Simulation summary

With r2SCAN, we obtain for WC-type zirconium monotelluride a crystal density of 7.49 g/cm³, a cohesive energy E_c of 5.02 eV atom⁻¹ and a DOS at the Fermi level of 0.124 per eV per atom.
Calculations on Bi2MoO6 in P-421m with r2SCAN+rVV10 yield a crystal density of 7.53 g/cm³, an E_hull (compound itself excluded from the hull) of 51 meV per atom and a cohesive energy E_c of 4.86 eV atom⁻¹. In the lab, Bi2MoO6 (koechlinite, Pca21) shows a density of 8.29 g/cm³ (calculated from X-ray cell).
Calculations on NiGe7V8O32 in Fmm2, No. 42 with r2SCAN+U yield a crystal density of 5.33 g/cm³ and an E_hull (compound itself excluded from the hull) of 21 meV per atom.
Calculations on CaIr2Si2 in Pnma with r2SCAN yield a crystal density of 8.78 g/cm³, an E_hull (compound itself excluded from the hull) of 164 meV per atom, a cohesive energy E_c of 5.99 eV atom⁻¹ and a DOS at the Fermi level of 0.44 per eV per atom.
Calculations on layered LiTiO2 in R-3m, No. 166 with r2SCAN yield a crystal density of 3.95 g/cm³, an E_hull (compound itself excluded from the hull) of 35 meV per atom, a cohesive energy E_c of 5.82 eV atom⁻¹ and a DOS at the Fermi level of 0.26 per eV per atom. When LiTiO2 (Fm-3m) is measured, the density is 3.8 g/cm³ (powder, cubic, disordered Li and Ti).
With r2SCAN, we obtain for BaCaScGaSnO3 in P4/nmm, No. 129 a crystal density of 5.24 g/cm³, an E_hull (compound itself excluded from the hull) of 103 meV per atom, a cohesive energy E_c of 5.27 eV atom⁻¹ and a DOS at the Fermi level of 0.07 per eV per atom.
With r2SCAN+U, we obtain for Al3CrO6 in R3 a crystal density of 4.31 g/cm³.
With r2SCAN, we obtain for BeAl2SnN4 in Cm, No. 8 a crystal density of 4.61 g/cm³, an E_hull (compound itself excluded from the hull) of 45 meV per atom and a cohesive energy E_c of 5.20 eV atom⁻¹.
With r2SCAN, we obtain for Cs2SnS3 in Cmcm a crystal density of 3.88 g/cm³, an E_hull (compound itself excluded from the hull) of 39 meV per atom and a cohesive energy E_c of 3.34 eV atom⁻¹.
With r2SCAN, we obtain for π-dysprosium borate a crystal density of 6.77 g/cm³ and an E_hull (compound itself excluded from the hull) of -73 meV per atom. Measurements on DyBO3 (χ-DyBO3 (triclinic), P-1) find a density of 7.113 g/cm³ (polymorph made under high pressure).
Calculations on Ra7Ti8O24 in Pm-3m with r2SCAN+rVV10 yield a crystal density of 7.50 g/cm³, an E_hull (compound itself excluded from the hull) of 105 meV per atom, a cohesive energy E_c of 6.25 eV atom⁻¹ and a DOS at the Fermi level of 0.44 per eV per atom.
With r2SCAN, we obtain for Ni6Cu3Ga2Si in Immm, No. 71 a crystal density of 8.84 g/cm³, an E_hull (compound itself excluded from the hull) of 9 meV per atom, a cohesive energy E_c of 4.46 eV atom⁻¹ and a DOS at the Fermi level of 0.33 per eV per atom.
With r2SCAN, we obtain for AlZr4N3 in P63/mmc, No. 194 a crystal density of 6.34 g/cm³, an E_hull (compound itself excluded from the hull) of 22 meV per atom, a cohesive energy E_c of 6.67 eV atom⁻¹ and a DOS at the Fermi level of 0.24 per eV per atom.
Calculations on ZnRhF7 in Imma with r2SCAN yield a crystal density of 3.82 g/cm³, an E_hull (compound itself excluded from the hull) of -5 meV per atom and a cohesive energy E_c of 3.33 eV atom⁻¹.
Calculations on Fe3NiAl4 in P4/mmm, No. 123 with r2SCAN yield a crystal density of 5.68 g/cm³, an E_hull (compound itself excluded from the hull) of 35 meV per atom, a cohesive energy E_c of 4.46 eV atom⁻¹ and a DOS at the Fermi level of 0.40 per eV per atom.
Calculations on NiIrP6 in C2/m with r2SCAN yield a crystal density of 5.80 g/cm³, an E_hull (compound itself excluded from the hull) of 38 meV per atom, a cohesive energy E_c of 4.51 eV atom⁻¹ and a DOS at the Fermi level of 0.35 per eV per atom.
With r2SCAN+rVV10, we obtain for orthorhombic cadmium tin nitride a crystal density of 6.95 g/cm³, an E_hull (compound itself excluded from the hull) of 75 meV per atom and a cohesive energy E_c of 3.52 eV atom⁻¹.
Calculations on InNb3O8 in P21/m, No. 11 with r2SCAN yield a crystal density of 4.55 g/cm³, an E_hull (compound itself excluded from the hull) of 33 meV per atom and a cohesive energy E_c of 6.34 eV atom⁻¹.
With r2SCAN, we obtain for ReRh in Pnma a crystal density of 17.08 g/cm³, an E_hull (compound itself excluded from the hull) of 21 meV per atom, a cohesive energy E_c of 6.59 eV atom⁻¹ and a DOS at the Fermi level of 0.60 per eV per atom.
Calculations on BaW4B4 in I-42m, No. 121 with r2SCAN yield a crystal density of 9.69 g/cm³, an E_hull (compound itself excluded from the hull) of 258 meV per atom, a cohesive energy E_c of 6.60 eV atom⁻¹ and a DOS at the Fermi level of 0.22 per eV per atom.
With r2SCAN, we obtain for B96CO15 in R3m, No. 160 a crystal density of 2.61 g/cm³, an E_hull (compound itself excluded from the hull) of 3 meV per atom and a cohesive energy E_c of 6.43 eV atom⁻¹.
Calculations on Ni16Pt15AuGe7Si24B in P1, No. 1 with r2SCAN yield a crystal density of 9.89 g/cm³ and a DOS at the Fermi level of 0.29 per eV per atom.
With r2SCAN, we obtain for BaB4N5H in Pnma, No. 62 a crystal density of 2.93 g/cm³ and a cohesive energy E_c of 6.03 eV atom⁻¹.
Calculations on CaNi14FeO16 in Cmmm, No. 65 with r2SCAN+U yield a crystal density of 6.44 g/cm³ and an E_hull (compound itself excluded from the hull) of 29 meV per atom.